When the etch step *RuF4 + *F → RuF5(g) (the Ru is an adatom, and takes F from the terrace) on F-covered RuAl(110) (9.0 F/nm² on the terrace) (1.00 nm^2 surface supercell) is calculated with RPBE//r2SCAN+rVV10 (remark: not checked against measurements; includes a rearrangement of the surface; its electronic state is in doubt; other bonds change too; r2SCAN+rVV10's magnetism here may be an artefact; the open-shell product is less sure), the effective barrier including desorption, defined as the largest rise from any state to a later state is 4.07 eV.
We ran r2SCAN+rVV10 on the etch step *TaO + *Cl → TaOCl(g) (the Ta is an adatom, and takes Cl from the terrace) on Ta(110) whose terrace holds 0.8 Cl atoms per nm² (1.23 nm^2 surface supercell) (remark: not checked against measurements; the open-shell product is less sure) and found that its effective barrier including desorption, defined as the largest rise from any state to a later state is 6.48 eV.